Computed values

The reaction MoO2Cl2 → MoO2Cl* + Cl* at a full inhibitor layer of bis(dimethylamino)dimethylsilane (bound by SiMe2(NMe2)2 → SiC4H12N* + C2H6N*; 1.3 per nm²), less one molecule per cell, on clean (110) surface of tungsten (1.48 nm² supercell) was studied in rev-vdW-DF2//r2SCAN+rVV10 (remark: not checked against measurements), where its reaction energy (from the separated reactants to the adsorbed products) equals -4.93 eV.
Within r2SCAN-D4/SMD//B3LYP-D4, the aqueous cleavage of the Si-C bond of Si(OH)3-CH=CH2 (a cluster model of a low-k film, as made or after a plasma) by HF2⁻ (microsolvated by 3 extra waters, 1 mol/L etchant, associative route) (remark: this method missed its lab check) is found to have a Gibbs energy barrier at 25 °C (largest rise from the reactants or any minimum reached first) of 99.1 kJ/mol and a log10 of the Eyring rate per bond in s⁻¹ (25 °C, 1 mol/L of etchant) of -4.6.
Within r2SCAN molecular dynamics, a PKA on the As sublattice of cubic gallium arsenide (GaAs) (space group F-43m, No. 216) (struck atom bonded to 4 Ga, 22.6 eV transferred, single event, 144 atoms per cell, 0 K, initial momentum along [-0.2 -1 -0.57], 29° off the direction to a bonded atom, Ga lying 2.1 Å downrange at a lateral offset of 1.2 Å) is found to have a number of vacant As sites left of 0.00, a number of vacant Ga sites left of 0.00, a number of atoms left out of place (interstitial, shifted or on another element's site) of 2, a number of atoms that took a like atom's site of 0.00 and a final distance of the struck atom from its site of 2.4 Å.
SiIOCH3(ads) on NbSi2(10-12) with Si termination was studied in rev-vdW-DF2 (remark: the surface itself rearranges; some starts fell apart, so it may be short-lived), where its net Bader charge on the adsorbate equals -0.40 e, its work function change on adsorption (one adsorbate per 1.53 nm²) equals -0.26 eV and its highest harmonic wavenumber of the adsorbate equals 3021 cm-1.
Within HSE06 ΔSCF on r2SCAN geometries, an O atom (neighbours Ga at 1.87 Å (which has 5 O), In at 2.08 Å (6 O), In at 2.14 Å (5 O); 2.56 Å from the defect) at an O vacancy (charge 0; the missing O was bonded to 3 In and 1 Zn; nearest metals In at 1.7 Å, In at 2.1 Å, Zn at 2.3 Å, In at 2.4 Å and Zn at 3.3 Å) in non-crystalline In–Ga–Zn oxide with [In]:[Ga]:[Zn] = 4:1:1 (remark: not checked against measurements; a learned potential made the glass; it may ionize in a larger cell) is found to have a core-level O 1s binding-energy shift (relative to its element's mean in the defect-free film) of 0.26 eV.
one Sr atom on a free-standing h-BN monolayer with a four-atom vacancy (one N atom plus its three nearest neighbors removed) (where the atom settles on the sheet) was studied in r2SCAN+rVV10, where its Bader charge of Sr equals 1.65 e, its Hirshfeld moment of Sr equals 0.00 μB, its net spin moment equals 0 μB, its shortest Sr-N distance equals 2.57 Å and its shortest Sr-B distance equals 2.88 Å.
Within DFT (PBEsol), rutile TiO2 with 2 Ti replaced by Al and 1 oxygen vacancy in a supercell of 8 formula units (lowest-energy config. found, (001) film, ε_biaxial = 0%, SG Cm) (remark: not checked against measurements) is found to have a lowest zone-center optical phonon (23-atom cell, no LO-TO splitting) of 93 cm-1 and a highest zone-center optical phonon (23-atom cell, no LO-TO splitting) of 851 cm-1.
a peroxide O-O bond arising from self-trapping of holes (net charge +2) in InGaZnO4 glass cooled at 3 K ps⁻¹ (at most a few Å from an O site at E_VBM, starting coordination 1 × Ga (r = 1.82 Å) + 3 × Zn (r = 1.98, 2.02, 2.11 Å)) was studied in r2SCAN meta-GGA (remark: a learned potential made the glass; not checked against measurements, and a related check on crystals missed; one site in one model), where its transition level below conduction band (+2/0) equals 1.41 eV and its transition level above valence band (+2/0) equals 0.02 eV.
Within HISS, interstitial B in zinc-blende SiGe (space group F-43m) (an ordered alloy, net spin 1 μB at charge 0 and 0 μB at charge -1, in a metastable form at charge 0) (remark: one charge is never the lowest (negative U); such values missed their lab check) is found to have a relaxation energy (charge 0, from the geometry of charge -1) of 0.30 eV, a Huang Rhys factor (charge 0, from the geometry of charge -1) of 24, an effective phonon energy (charge 0, along the 0/-1 configuration coordinate) of 12 meV, a relaxation energy (charge -1, from the geometry of charge 0) of 0.36 eV, a Huang Rhys factor (charge -1, from the geometry of charge 0) of 26 and an effective phonon energy (charge -1, along the 0/-1 configuration coordinate) of 14 meV.
A freestanding 0.61-nm-thick (100)-oriented thin film of cubic scandium trialuminide (Al3Sc) (space group Pm-3m, No. 221) (thickness 3 atomic layers, two Al-terminated surfaces, plus an ordered top-side N adlayer, areal density 6 at./nm²) was studied in RPBE on rescaled r2SCAN geometries (remark: not checked against measurements), where its adsorption energy per N atom (against ½ N2, negative if bound, without zero-point energy) equals -0.62 eV.
Within r2SCAN+rVV10, a free-standing HfO2 slab (parent phase: non-polar orthorhombic Pbcn, orientation: (101), cation layers: 7) (indices defined for lattice constants 4.9, 5.7, 5.2 Å, nothing adsorbed) (remark: not checked against measurements) is found to have a surface stress along the cell's 5.71 Å edge (positive if tensile) of 2.20 N/m, a surface stress perpendicular to the cell's 5.71 Å edge (positive if tensile) of 5.45 N/m and a magnitude of the shear surface stress along the cell's 5.71 Å edge of 0.48 N/m.
Within DFT (PBEsol), Ti-doped polar orthorhombic ZrO2 (Pca2₁) with Ti on 12.5% of cation sites (film orientation (111), +2% biaxial strain, Zr28Ti4O64 simulation cell, one quasi-random structure) (remark: not checked against measurements) is found to have a computed band gap (counting any defect levels) of 3.07 eV.
aqueous-phase scission of the germanium–oxygen bond in Ge(OH)2F-OGe(OH)3 (a molecular model for GeO2) by H2O2 (whose oxygen–oxygen bond stays intact) (microsolvated by 3 extra waters, 1 mol/L etchant, associative route) was studied in ωB97M-V/C-PCM//B3LYP-D4 (remark: this method missed its lab check), where its Gibbs energy of the product complex relative to the separated reactants (25 °C) equals 37.7 kJ/mol.
Within r2SCAN meta-GGA, polar Pca2₁ Hf0.5Zr0.5O2 containing Al on 6.25% of cation sites together with compensating O-site vacancies on 1.56% of O sites ((111) film with ε_xx = ε_yy = +1% in the film plane, one quasirandom Hf15Zr15Al2O63 supercell, monodomain, index 1 for the long axis, index 3 for the polarization direction relative to fluorite) (remark: not checked against measurements) is found to have an elastic constant C11 of 263 GPa, an elastic constant C22 of 368 GPa, an elastic constant C33 of 385 GPa, an elastic constant C23 of 124 GPa, an elastic constant C13 of 75 GPa and an elastic constant C12 of 96 GPa.
the gas-phase dissociation SiMe3Et → SiMe3 + C2H5 was studied in ωB97M-V//ωB97X-D3(BJ) (remark: not checked against measurements), where its bond dissociation energy at 0 K equals 3.83 eV.
Within PBEsol with a finer k-mesh on r2SCAN+rVV10 geometries, a short-circuited metal-insulator-metal stack of hexagonal wurtzite AlN(0001) with LaO-terminated LaNiO3(001) on both sides (monodomain film of 8 cation layers, LaNiO3 in the cubic perovskite structure strained to match it, abrupt interfaces) (remark: the same calculation in r2SCAN+rVV10 missed its lab check; an electrode reconstructed; a band edge is near the Fermi level in r2SCAN+rVV10, so carriers may spill into the film; includes any change in the interface's bonding) is found to have a change in the electron barrier on polarization switching (pointing away from the electrode minus toward it) of 3.99 eV.
the reactant complex of the gas-phase oxidative addition CoCp(CO) + CH3CH2I → Co(C2H5)CpI(CO) (triplet state) was studied in ωB97M-V//ωB97X-D3(BJ) (remark: not checked against measurements), where its enthalpy at 298 K relative to the separated reactants equals -30.9 kJ/mol.
Within r2SCAN+rVV10, the reaction O-H* + HfCpCl3 → O-HfCl3* + CpH (HfCpCl3 = trichloro(cyclopentadienyl)hafnium) at a full inhibitor layer of acetic acid (bound by AcOH + OH* → C2H3O2* + H2O; 3.4 per nm²) on amorphous SiO2 surface with an OH density of 4.1 nm⁻² (1.45 nm² supercell) (remark: one patch of a glass that a learned potential made; the slab has a lower form) is found to have a Bader charge of the reacting O atom at the transition state of -1.48 e, a Bader charge of the reacting H atom at the transition state of 0.45 e, a Bader charge of the reacting Hf atom at the transition state of 2.52 e and a Bader charge of the reacting C atom at the transition state of -0.27 e.
Within PBEsol on rescaled r2SCAN geometries, F migration by the interstitial mechanism in Pd2Si (space group P-62m) (remark: not checked against measurements) is found to have a migration barrier for diffusion in three dimensions (without zero-point energy) of 2.05 eV and a migration barrier for diffusion in three dimensions (with zero-point energy from r2SCAN) of 2.05 eV.
Within HSE06 on r2SCAN+rVV10 geometries, Sb-doped layered hexagonal GaN (4.17% of cation sites, layers held flat) (fully relaxed, single Ga46Sb2N48 SQS) (remark: not checked against measurements) is found to have an energy relative to the wurtzite phase of 484.2 meV per formula unit.
Within DFT (PBEsol), S substituting for Co at the Σ11 (113)[1-10] symmetric tilt grain boundary in fluorite CoSi2 (one solute atom per 0.94 nm²) (remark: not checked against measurements; the solute relaxes over 1 Å off that site) is found to have a segregation energy from a substitutional site in bulk CoSi2 (negative if bound) (most stable site) of -0.74 eV.
The (111) intrinsic stacking fault in cubic gallium phosphide (GaP) (space group F-43m, No. 216) (3% out-of-plane tensile strain, with work against the resulting constant stress counted in the energy, periodic array with 45 Å spacing) was studied in r2SCAN meta-GGA (remark: not checked against measurements), where its computed band gap narrowing equals 0.027 eV, its valence band edge relative to the perfect crystal's equals 0.019 eV and its conduction band edge relative to the perfect crystal's equals -0.008 eV.
One H2O molecule in Si44O66 model of amorphous SiOₓ with x = 1.5 (most favorable site in one cell, center to nearest glass atom 2.77 Å before insertion, shortest contact after insertion 1.92 Å for H–O) was studied in PBE0-D3(BJ) on r2SCAN+rVV10 geometries (remark: not checked against measurements; the glass is a bond-switching model), where its solution energy (from the free gas, negative if bound) equals -0.57 eV.
An In atom (bonded to 6 O; 4.00 Å from the defect) at interstitial H (charge -1; as a hydroxyl; nearest metals Zn at 2.4 Å, In at 2.7 Å, In at 2.8 Å, Ga at 2.9 Å and In at 3.1 Å) in non-crystalline In–Ga–Zn oxide with [In]:[Ga]:[Zn] = 2:2:1 was studied in LAK on r2SCAN geometries (remark: such values missed their lab check, which had only other elements; a learned potential made the glass; metals trap two of the electrons, and in HSE06 such forms are almost never as stable as charge +1), where its quadrupole coupling C_Q of ¹¹⁵In equals -139 MHz.